DFT results

Compound  Symmetry  System  Functional  Net spin moment of the cell [μB]  Largest spin moment on one atom [μB]
Ca6SnO8  Fm-3m, no. 225  Ga_{Sn} center, 1 in 4  DFT-r2SCAN  0.999  0.128
MgCu2SiS3Se  Cm, no. 8  Br_{S} center (site 2 of 2), 1 in 12  TASK  0.994  0.315
Na2Li2NpO5  Cm, no. 8  Pt_{Na} center (site 1 of 2), 1 in 8  DFT-PBEsol  5  1.143
SrBi2O6  P-31m, no. 162  Co_{Bi} center, 1 in 6  DFT-r2SCAN  2  1.365